Computed values

- cubic BAs in F4̄3m: MPB, on r²SCAN with the gap of HSE06 smallest distance between the centers of two waveguides for 1310 nm light 1087 nm
- Mg₂Ga₂Te₂S₃ in P3̄m1: MPB, on r²SCAN+rVV10 with the gap of HSE06 smallest distance between the centers of two waveguides for 1310 nm light 1329 nm